Q: What does r2SCAN with spin–orbit coupling give for C10H11CrNO2 [No. 11]?
A: The valence-band spin splitting Δv is 0.00 meV, the α (VB spin splitting) is 0.00 eV Å, the magnitude of the conduction-band spin splitting is 0.00 meV and the conduction-band spin-splitting coefficient α is 0.00 eV Å.

Q: What does r2SCAN with spin–orbit coupling give for the lithium cadmium hafnium fluoride Li2CdHfF8 [No. 82]?
A: The valence-band spin splitting Δv is 16 meV and the magnitude of the conduction-band spin splitting is 0.00 meV.

Q: What does r2SCAN with spin–orbit coupling give for K2PtSeS [No. 44]?
A: The valence-band spin splitting Δv is 9 meV and the magnitude of the conduction-band spin splitting is 97 meV.

Task: estimate the r2SCAN with spin–orbit coupling result for C13H16O3Si [Cc].
Answer: valence-band spin splitting Δv 0.00 meV and magnitude of the conduction-band spin splitting 0.00 meV